{"compound": "GaN(101̄0) with OH and H coadsorbed one per site on all first-layer Ga and N atoms respectively", "system": "band of the bend of NH bonded to three Ga (the higher in wavenumber of 2 such; 10 modes per cell), computational cell 1.0 nm² in area", "method": "GGA-PBEsol", "mean harmonic wavenumber weighted by IR intensity [cm^-1]": 956}
{"compound": "HfSiO₄ (hafnium(IV) silicate)", "space_group": "I4₁/amd, tetragonal", "system": "P_{Si} defect, charge +1, D2d symmetry, local vibrational mode: the only one", "method": "r²SCAN", "remark": "its lab check passed, but had no case like this; may lie within the host's longitudinal optical band", "harmonic frequency [cm^-1]": 1137}
{"compound": "alpha-aluminum(III) oxide", "system": "C_{O}-Ca_{Al}, charge +1, C1 symmetry, local vibrational mode: the highest of 2", "method": "HSE06 at r²SCAN's lattice", "remark": "its lab check passed, but had no case like this", "ω_harm (80-site cell, 1 k-point) [cm^-1]": 964}
{"compound": "amorphous HfO₂ surface carrying 6.7 × 10¹⁴ OH/cm²", "system": "band of the O-H stretch of OH bonded to two Hf (the 3rd highest in wavenumber of 3 such; one mode per cell), computational cell 1.2 nm² in area", "method": "r²SCAN+rVV10", "remark": "such values missed their lab check in r2SCAN+rVV10; one small patch, and a learned potential made the glass", "harmonic vibrational frequency [cm^-1]": 3754, "Morse-corrected vibrational frequency [cm^-1]": 3567, "ω_harm (D in place of H) [cm^-1]": 2731}
{"compound": "OH/H-terminated Ge(100)-(2×1) (one of each per dimer, all OH on the same side of the dimer row)", "system": "band of the Hf-O stretch of O bonded to Ge and Hf (mixed with the Ge-O stretch of O bonded to Ge and Hf; one mode per cell) at the reacting site after the step O-H* + HfCl4 → O-HfCl3* + HCl, computational cell 1.3 nm² in area", "method": "GGA-PBEsol", "remark": "the product may have lower forms", "harmonic vibrational frequency [cm^-1]": 776}
{"compound": "otherwise pristine 2×1-reconstructed silicon (001) surface", "system": "band of the Si-Cl stretch of Cl bonded to Si (mixed with the motion of the slab's own bonds; one mode per cell) at the reacting site before the step Cl* + H* → HCl(g) (at neighbouring atoms of two dimers in one row (Si-Cl and Ge-H)), computational cell 2.4 nm² in area", "method": "GGA-PBEsol", "harmonic vibrational frequency [cm^-1]": 500}
{"compound": "(101) surface of α-cristobalite SiO₂ with 4.9 Q³ silanols/nm²", "system": "band of the O-H stretch of hydrogen-bonded OH bonded to Si (the higher in wavenumber of 2 such; one mode per cell) at the reacting site before the step O-Hf(C5H5)(NMe2)2* → O-HfH(C5H5)(NMe2)* + MeN=CH2 (earlier: HfCp(NMe2)3 binds at O-H and loses NMe2 as HNMe2), computational cell 1.6 nm² in area", "method": "rev-vdW-DF2", "remark": "such values missed their lab check in r2SCAN+rVV10", "harmonic vibrational frequency [cm^-1]": 3344}
{"compound": "β-Si3N4(0001) with 6.0 NH2 and 6.0 NH per nm²", "system": "band of the Si-N stretch of NH2 bonded to Hf and Si (mixed with the motion of the slab's own bonds; 4 modes per cell) at the reacting site before the step N-HfCl3* + NH3 → N-HfCl2(NH2)* + HCl (earlier: HfCl4 binds at N-H and loses Cl as HCl), 1.5 nm² cell", "method": "rev-vdW-DF2", "remark": "such values missed their lab check in r2SCAN+rVV10", "mean harmonic wavenumber weighted by IR intensity [cm^-1]": 775}